{"compound": "GaMgNi", "space_group": "#63", "method": "r2SCAN", "ρ_calc [g cm⁻³]": 5.85, "cohesion energy [eV atom⁻¹]": 3.42, "density of states at the Fermi level [per eV per atom]": 0.35}
{"compound": "RbAlGe2O6", "space_group": "C2/m", "method": "r2SCAN+rVV10", "formation energy from the elements [eV atom⁻¹]": -2.28}
{"compound": "Cl6TcTl2", "space_group": "#225", "method": "HSE06", "computed minimum direct energy gap [eV]": 3.07}
{"compound": "Li4GeO4", "space_group": "C2", "method": "r2SCAN+rVV10", "formation energy from the elements [eV atom⁻¹]": -2.13}
{"compound": "FeIO3Sr2", "space_group": "#8", "method": "r2SCAN+U", "net spin moment [μB/atom]": 0.00}
{"compound": "Au2CsLiTe2", "space_group": "#66", "method": "r2SCAN", "atomic volume [Å³ per atom]": 32.6}
{"compound": "Mn3SnH", "space_group": "Pm-3m", "method": "r2SCAN", "atomic volume [Å³ per atom]": 13.0}
{"compound": "D022 vanadium trialuminide", "system": "(100) facet", "method": "r2SCAN", "γ_surf [J m⁻²]": 2.10}
{"compound": "FeNb2PdSn2", "space_group": "#122", "method": "PBE", "atomic volume [Å³ per atom]": 19.1}
{"compound": "Lu5Pd2Sb", "space_group": "I4/mcm", "method": "r2SCAN", "ρ_calc [g cm⁻³]": 10.59, "energy above the convex hull of competing phases [meV/atom]": -15, "cohesion energy [eV atom⁻¹]": 4.86, "density of states at the Fermi level [per eV per atom]": 0.44}
{"compound": "O4SeTc", "space_group": "#12", "method": "r2SCAN+rVV10", "net spin moment [μB/atom]": 0.00}
{"compound": "IIrLa", "space_group": "#164", "system": "species: O2", "method": "r2SCAN+rVV10", "−ΔE_rxn for O2 uptake [eV per molecule]": 11.83, "relative mass taken up as O2 in the first step [%]": 0.9}